Calculated properties

IrNi2Si4 in #166 by DFT-PBEsol => bulk modulus B_0 179 GPa
AuC4Nb8Sn3 in #44, at 1.5 GPa by hybrid DFT (HSE06) => atomic volume 15.3 Å³ per atom
Co2Fe7 in #164 by DFT (r2SCAN) => magnetic moment 2.42 μB per atom
ordered Sn0.375Ge0.625Se in #8, Cm order with 75% unlike pairs by r2SCAN+rVV10 => cell parameter a 9.080 angstrom, length of lattice vector b 7.850 angstrom, c-axis lattice parameter 11.22 angstrom, density ρ 5.610 g/cm³, average nearest-neighbor distance 2.589 angstrom, ∠(a, c) of the conventional cell 90.14 degrees
CaCdHP in #186, +1% biaxial strain in the (0001) plane by DFT-PBEsol => calculated bandgap energy 1.04 eV
Ni3Pt4W2 in #12 by rMS-RPBEl => calculated bandgap energy 0.00 eV
Fe2InTi in #123 by hybrid DFT (HSE06) (remark: doubtful) => magnetic moment 1.07 μB per atom
ordered Hf0.75Ti0.25S2, free-standing 2D crystal, +3% biaxial strain in its plane by DFT (r2SCAN) => electron affinity χ 5.66 eV
CaFeO6Os in #162, on the lattice of BaOsFeO6 by DFT (r2SCAN) => D(E) averaged from about 0.4 eV below to about 0.4 eV above E_F 0.464 states/eV per atom, spin polarization P close to the Fermi level -40.52 %, maximum spin magnetic moment on a single atom 2.259 μ_B
lanthanum stannate (La2Sn2O7) in #227, +1.5% uniaxial strain along [110] by GW (G₀W₀@r2SCAN) => calculated direct band gap 4.544 eV [observed: unstrained La2Sn2O7 (pyrochlore, Fd-3m): band gap = 4.5 eV]
BCa2FO3 in #167 by hybrid DFT (HSE06) => elastic stiffness constant C33 76.79 GPa, elastic stiffness constant C44 2.73 GPa, Poisson's ratio ν_H in the Hill approximation 0.422
ReSe8Ti4 in #12 by PET-OMat-S (machine-learned potential) (remark: without LO-TO splitting) => maximum zone-center phonon frequency (no LO-TO splitting) 304 1/cm
C30H12S4 in #2 by HSE06+D3(BJ) => calculated direct band gap 1.465 eV
YSc2GaN4 in Cm by optB88-vdW (remark: doubtful: it includes the strain energy of another functional's geometry) => E_f -1.76 eV atom⁻¹
Hg3MnS2Te2 in #166 by DFT (r2SCAN) => D(E) averaged from about 0.2 eV below to about 0.2 eV above E_F 0.405 states/eV per atom, spin polarization P close to the Fermi level 26.88 %, maximum spin magnetic moment on a single atom 4.438 μ_B
NiPt2Ta in #139, +3% uniaxial strain along [001] by MACE-MPA-0 (machine-learned potential) => atomic volume 15.0 Å³ per atom
ordered ScSe0.2S0.8 in #71, -1.5% uniaxial strain along [100] by r2SCAN+D3(BJ) => D(E) averaged from about 0.2 eV below to about 0.2 eV above E_F 0.528 states/eV per atom, strain-induced change in total energy 1.457 meV atom⁻¹, applied uniaxial stress (σ > 0 for tension) -1.722 GPa
Ag7Cu in #225 by GFN1-xTB (tight binding) => bulk modulus B_0 109 GPa
Cu2SnTe3 in #44 by DFT-PBEsol => atomic volume 28.0 Å³ per atom
Mn2Zn3Zr in #123, -3% biaxial strain in the (001) plane, other dimensions held by DFT-PBEsol => D(E) averaged from about 0.4 eV below to about 0.4 eV above E_F 0.666 states/eV per atom, maximum spin magnetic moment on a single atom 3.072 μ_B, strain-induced change in total energy 20.05 meV atom⁻¹, average of the two in-plane principal stresses (tension taken as positive) -7.747 GPa
LiRuSe3 in R-3 by vdW-DF (remark: doubtful: it includes the strain energy of another functional's geometry) => E_f -0.36 eV atom⁻¹
Ni5AgSe in P4/mmm by DFT-PBEsol => E_f 0.08 eV atom⁻¹
S4SnZr in #115, -3% uniaxial strain along [001], other dimensions held by SCAN0 => calculated direct band gap 2.724 eV
tantalum diselenide (TaSe2) in #14 by DFT (r2SCAN) => D(E) averaged from about 0.4 eV below to about 0.4 eV above E_F 0.370 states/eV per atom